compound	space group	functional	rigidity modulus [GPa]	E-modulus [GPa]	expt.
rhombohedral TlScSe2	R-3m	r2SCAN+rVV10	30	75	-
tetragonal PdCu4	P42/m	r²SCAN	52	142	-
monoclinic ZrTaSe4	P2/m	r2SCAN+rVV10	28	68	-
orthorhombic YCo2B6	Immm	r²SCAN	150	373	-
orthorhombic SrIr2In5	Immm	r²SCAN	28	74	-
orthorhombic NaLa(CO3)2	Pmc21	r2SCAN+rVV10	35	91	-
HP-Bi2O3	-	r2SCAN+rVV10	38	91	Bi2O3 (β (tetragonal)): Young's modulus 90 GPa (490 nm film on fused quartz, (021) oriented, nanoindentation)
tetragonal Ba2Ta5O9	P4/mmm	r²SCAN	127	316	-
orthorhombic Ti4BN2	Cmcm	r²SCAN	147	365	-
paramontroseite VO2	Pnma	r²SCAN	59	145	-
trigonal K3Na(SeO4)2	-	r²SCAN	21	52	-
sigma-Ni2P2O7	P21/c	r2SCAN+U	73	186	-
rhombohedral Hf3ZrC2	R-3m	r²SCAN	78	198	-
CeCuSi	P63/mmc	r²SCAN	52	129	-
tetragonal AgZn2AlTe4	I-42m	r²SCAN	21	56	-
cubic Fe5Co3	Pn-3m	r²SCAN	109	277	-
Ag2ZnSiO4	Pc	r2SCAN+rVV10	18	52	-
ZnSe	-	r²SCAN	30	78	shear modulus 29.1 GPa, Young's modulus 70.9 GPa
monoclinic Ca2Si5N8	Cc	r2SCAN+rVV10	97	245	-
cubic Mg3Ru2	P4132	r²SCAN	55	143	-
orthorhombic BaNiO2	Cmcm	r2SCAN+U	31	83	-
tetragonal HfCuGe	I4/mmm	r²SCAN	87	219	-
orthorhombic CuNb2O6	-	r2SCAN+U	68	175	-
orthorhombic NiRh6Ga5	Immm	r²SCAN	88	232	-